First-principles data

formula  system  theory  remark  gallium 2p core-level binding energy minus its mean value in the film without defects [eV]
amorphous In-Ga-Zn oxide (In:Ga:Zn = 3:2:1)  Ga atom (neighbours O at 1.83, 1.91, 1.94 and 2.23 Å; H at 1.63 Å; nearest metal In at 2.84 Å; 1.63 Å from the defect) at an O vacancy holding one H (charge -1; as H on metal; the missing O was bonded to 2 In, 1 Ga and 1 Zn; nearest metals Ga at 1.9 Å, Zn at 2.1 Å, In at 2.2 Å, In at 2.4 Å and In at 3.6 Å)  r2SCAN ΔSCF  not checked against measurements; a learned potential made the glass; it may ionize in a larger cell; metals trap two of the electrons, and in HSE06 such forms are almost never as stable as charge +1; without the cell's charged background, about 0.2 eV higher per unit of positive charge  -0.27
amorphous gallium-zinc oxide (1:1 Ga:Zn)  Ga atom (neighbours O at 1.86, 1.88 and 1.89 Å; H at 1.56 Å; nearest metal Ga at 3.03 Å; 1.56 Å from the defect) at an O vacancy holding one H (charge -1; as H on metal; the missing O was bonded to 2 Ga and 1 Zn; nearest metals Ga at 1.7 Å, Ga at 2.0 Å, Zn at 2.2 Å, Ga at 3.6 Å and Ga at 3.6 Å)  LAK ΔSCF on r2SCAN geometries  not checked against measurements; a learned potential made the glass; metals trap two of the electrons; without the cell's charged background, about 0.2 eV higher per unit of positive charge  -0.19
a-In–Ga–Zn–O with cation ratio In:Ga:Zn = 2:3:1  Ga atom (with a share of the trapped electrons; neighbours O at 1.88, 1.90 and 1.91 Å; nearest metal Ga at 2.38 Å; 2.33 Å from the defect) at interstitial H (charge -1; as a hydroxyl; nearest metals Ga at 2.1 Å, Ga at 2.3 Å, In at 2.4 Å, Zn at 2.7 Å and Zn at 3.2 Å)  HSE06 ΔSCF on r2SCAN geometries  not checked against measurements; a learned potential made the glass; the structure isn't a minimum in HSE06; metals trap two of the electrons, and in HSE06 such forms are almost never as stable as charge +1; without the cell's charged background, about 0.2 eV higher per unit of positive charge  -0.88
a-In–Ga–Zn–O with cation ratio In:Ga:Zn = 2:1:2  Ga atom (with a share of the trapped electrons; neighbours O at 1.86, 1.90 and 1.93 Å; nearest metal Ga at 2.39 Å; 2.55 Å from the defect) at interstitial H (charge -1; as a hydroxyl; nearest metals Ga at 2.3 Å, Ga at 2.5 Å, Ga at 2.6 Å, Zn at 2.6 Å and In at 2.6 Å)  r2SCAN ΔSCF  not checked against measurements; a learned potential made the glass; metals trap two of the electrons, and in HSE06 such forms are almost never as stable as charge +1; includes a lasting rearrangement of the glass; without the cell's charged background, about 0.2 eV higher per unit of positive charge  -0.15
amorphous indium-gallium oxide (2:1 In:Ga)  Ga atom (with a share of the trapped electrons; neighbours O at 1.85, 1.85 and 1.88 Å; nearest metal In at 2.64 Å; 2.77 Å from the defect) at interstitial H (charge -1; as a hydroxyl; nearest metals In at 2.5 Å, In at 2.7 Å, In at 2.7 Å, In at 2.7 Å and In at 2.8 Å)  HSE06 ΔSCF on r2SCAN geometries  not checked against measurements; a learned potential made the glass; metals trap two of the electrons, and in HSE06 such forms are almost never as stable as charge +1; includes a lasting rearrangement of the glass; without the cell's charged background, about 0.2 eV higher per unit of positive charge  -0.22
amorphous indium-gallium oxide (1:5 In:Ga)  Ga atom (with a share of the trapped electrons; neighbours O at 1.91, 1.92, 1.99 and 2.01 Å; nearest metal Ga at 2.80 Å; 1.83 Å from the defect) at an O vacancy holding one H (charge -1; as H on metal; the missing O was bonded to 4 Ga; nearest metals Ga at 1.4 Å, Ga at 1.8 Å, Ga at 2.3 Å, Ga at 2.5 Å and Ga at 3.3 Å)  HSE06 ΔSCF on r2SCAN geometries  not checked against measurements; a learned potential made the glass; it may ionize in a larger cell; metals trap two of the electrons, and in HSE06 such forms are almost never as stable as charge +1; without the cell's charged background, about 0.2 eV higher per unit of positive charge  -0.92
a-In–Ga–Zn–O with cation ratio In:Ga:Zn = 10:1:1  Ga atom (neighbours O at 1.83, 1.85 and 1.87 Å; H at 1.64 Å; nearest metal Ga at 2.98 Å; 1.64 Å from the defect) at an O vacancy holding two H (charge +2; as one H on metal and a hydroxyl; the missing O was bonded to 2 Ga and 1 Zn; nearest metals Ga at 1.8 Å, Zn at 1.9 Å, Ga at 2.8 Å, Ga at 3.2 Å and In at 3.5 Å)  LAK ΔSCF on r2SCAN geometries  not checked against measurements; a learned potential made the glass; without the cell's charged background, about 0.2 eV higher per unit of positive charge  0.02
a-In–Ga–Zn–O with cation ratio In:Ga:Zn = 1:1:2  Ga atom (with a share of the trapped electrons; neighbours O at 1.87, 1.93 and 2.00 Å; nearest metal In at 2.74 Å; 2.22 Å from the defect) at an O vacancy holding one H (charge -1; as H on metal; the missing O was bonded to 1 In, 1 Ga and 2 Zn; nearest metals In at 2.0 Å, Zn at 2.0 Å, Zn at 2.1 Å, Ga at 2.2 Å and Zn at 3.4 Å)  LAK ΔSCF on r2SCAN geometries  not checked against measurements; a learned potential made the glass; metals trap two of the electrons, and in HSE06 such forms are almost never as stable as charge +1; without the cell's charged background, about 0.2 eV higher per unit of positive charge  -0.15